Computed values

crystal, space group, case, theory, remark, result
Mo3ReS5Se3, Pm, +0.75% biaxial strain in the (001) plane, GFN1-xTB (tight binding), doubtful: it relaxed to a cell whose proportions differ from the given one's by over 8%, "density of states within about 0.4 eV of the Fermi level 0.287 states/eV per atom; energy relative to the unstrained cell 0.879 meV/atom; mean in-plane stress, positive in tension 1.028 GPa"
triclinic Cu₃NiIr₂Co₂, #1, (001) in-plane biaxial strain of +1.6%, DFT-PBE, -, "density of states within about 0.4 eV of the Fermi level 1.135 states/eV per atom; spin polarisation near the Fermi level -37.71 %; largest spin moment on one atom 1.848 μB; energy relative to the unstrained cell 7.594 meV/atom; mean in-plane stress, positive in tension 5.914 GPa"
monoclinic ordered Ta₀.₅Nb₀.₅N, #6, uniaxial strain ε = +2% along [100], rev-vdW-DF2, -, density of states within about 0.4 eV of the Fermi level 0.136 states/eV per atom
trigonal Mo₃Ti₃C₂N₄, #164, in the Hf₃Mo₃C₂N₄ lattice, r2SCAN+D3(BJ)-ATM, -, density of states within about 0.4 eV of the Fermi level 0.488 states/eV per atom